DFT results

With GGA-PBEsol, we obtain for PtSnS2Se2 (space group Imm2, #44) a direction-averaged hole mass mh (harmonic mean) of 0.541 m₀, a Voigt–Reuss–Hill shear modulus of 25.56 GPa, a Young's modulus E in the Hill approximation of 63.31 GPa, a Poisson's ratio (Voigt–Reuss–Hill average) of 0.239 and an aggregate compressional wave velocity VP of 3.428 km/s.
With LDA, we obtain for AgBa2O2F (space group R-3m, #166) (remark: doubtful) a direction-averaged hole mass mh (harmonic mean) of 3.411 m₀.
With GGA-PBEsol, we obtain for CdBa2Te2F2 (space group P-4m2, #115) a direction-averaged hole mass mh (harmonic mean) of 0.598 m₀, a Voigt–Reuss–Hill shear modulus of 20.62 GPa, a Young's modulus E in the Hill approximation of 53.29 GPa, an elastic constant C11 of 81.88 GPa and an elastic constant C12 of 23.38 GPa.
With GGA-PBEsol, we obtain for AlZn2CuS4 (space group I-4, #82) a direction-averaged hole mass mh (harmonic mean) of 0.534 m₀, a Voigt–Reuss–Hill shear modulus of 35.25 GPa, a Young's modulus E in the Hill approximation of 92.86 GPa, an elastic constant C11 of 113.6 GPa and an elastic constant C12 of 70.77 GPa.
Calculations on Al2ScN3 (space group I-4m2, #119) with r²SCAN (remark: doubtful) yield a direction-averaged hole mass mh (harmonic mean) of 1.770 m₀.
With r²SCAN, we obtain for Ga6NP4As (space group R3, #146) a direction-averaged hole mass mh (harmonic mean) of 0.381 m₀ and a maximum zone-centre vibrational frequency of the computational cell of 509.4 cm^-1.
With r²SCAN, we obtain for Al2RuTi (space group F-43m, #216) a direction-averaged hole mass mh (harmonic mean) of 0.593 m₀.
With r²SCAN, we obtain for AuF (gold monofluoride) (space group I41/amd, #141) (remark: doubtful) a direction-averaged hole mass mh (harmonic mean) of 0.590 m₀.
Calculations on CIn4Cl6O (space group R3m, #160) with r²SCAN+D3(BJ)-ATM (remark: doubtful) yield a direction-averaged hole mass mh (harmonic mean) of 0.973 m₀.
With r²SCAN+D3(BJ)-ATM, we obtain for ZnZrO3 (space group Pnma) a direction-averaged hole mass mh (harmonic mean) of 1.029 m₀.
With r²SCAN+rVV10+SOC, we obtain for TlAgRb2I4 (space group P2/m, #10) a direction-averaged hole mass mh (harmonic mean) of 1.185 m₀.
Calculations on ZrSnSi2O7 (space group C2, #5) with mTASK (remark: doubtful) yield a direction-averaged hole mass mh (harmonic mean) of 1.888 m₀.
Calculations on K2PbCl6 (potassium hexachloroplumbate(IV)) (space group P-3m1, #164) with GGA-PBEsol (remark: doubtful) yield a direction-averaged hole mass mh (harmonic mean) of 1.586 m₀.
With HSE, we obtain for YAg2CsCl6 (space group R-3, #148) (remark: doubtful) a direction-averaged hole mass mh (harmonic mean) of 3.012 m₀.
With r²SCAN, we obtain for MgCd3Se2Te2 (space group Amm2) a direction-averaged hole mass mh (harmonic mean) of 0.289 m₀.
With LDA, we obtain for CdNa2STe (space group P3m1, #156) a direction-averaged hole mass mh (harmonic mean) of 0.291 m₀.
Calculations on Cs2N3I (space group P4/mbm) with r²SCAN (remark: doubtful) yield a direction-averaged hole mass mh (harmonic mean) of 4.478 m₀.
With TASK, we obtain for Cd4S2SeTe (space group I-42m) a direction-averaged hole mass mh (harmonic mean) of 0.376 m₀.
Calculations on Pb2Cd2SeS3 (space group C2, #5) with GLLB-SC yield a direction-averaged hole mass mh (harmonic mean) of 0.415 m₀.
Calculations on LiNbO3-type magnesium titanium trioxide (space group R3c, #161) with GGA-PBEsol yield a direction-averaged hole mass mh (harmonic mean) of 1.851 m₀, a Voigt–Reuss–Hill shear modulus of 84.95 GPa, a Young's modulus E in the Hill approximation of 219.0 GPa, an elastic constant C11 of 320.9 GPa and an elastic constant C12 of 130.1 GPa.
With GGA-PBEsol, we obtain for AuCs4I2Cl (space group P2/m, #10) (remark: doubtful) a direction-averaged hole mass mh (harmonic mean) of 1.144 m₀.
Calculations on Ta2NaCsO6 (space group Fm-3m, #225) with MGGAC (remark: doubtful) yield a direction-averaged hole mass mh (harmonic mean) of 1.514 m₀.
Calculations on ZnHgBe2Te4 (space group P3m1, #156) with MGGAC yield a direction-averaged hole mass mh (harmonic mean) of 0.393 m₀.
Calculations on Al2CaSe4 (space group I422, #97) with LDA (remark: doubtful) yield a direction-averaged hole mass mh (harmonic mean) of 0.585 m₀.